Calculated properties

Ta3S2 (Aem2, orthorhombic) by r2SCAN+rVV10 -> calculated bandgap energy 0.0 eV
Li18ScHf3Zr5N17 (P1, triclinic) by HSE06 -> calculated bandgap energy 1.7 eV
Ga2Ir3Se4 (P21/c, monoclinic) by HSE06 -> calculated bandgap energy 0.5 eV
Na2YBiTe4 (P2/m, monoclinic) by r2SCAN+rVV10 -> calculated bandgap energy 1.7 eV
SmZrO2N (Pmn21) by HSE06 (remark: 4f levels left out) -> calculated bandgap energy 3.8 eV
brannerite-type MgV2O6 (C2/m, monoclinic) by HSE06 -> calculated bandgap energy 4.1 eV
Mg3InTe4 (R-3m) by r2SCAN -> calculated bandgap energy 0.0 eV
TcPd (P-6m2) by r2SCAN -> calculated bandgap energy 0.0 eV
Nb2SiCAs2 (P-4m2, tetragonal) by r2SCAN -> calculated bandgap energy 0.0 eV
La2Hf2O7 pyrochlore by HSE06 -> calculated bandgap energy 6.0 eV; vs measured: La2Hf2O7 (Fd-3m): band gap = 5.6 eV (film, photoconductivity)
Na2Mo3S4 (P-1, triclinic) by HSE06 -> calculated bandgap energy 2.1 eV
SrO2 (Pa-3) by r2SCAN -> calculated bandgap energy 3.7 eV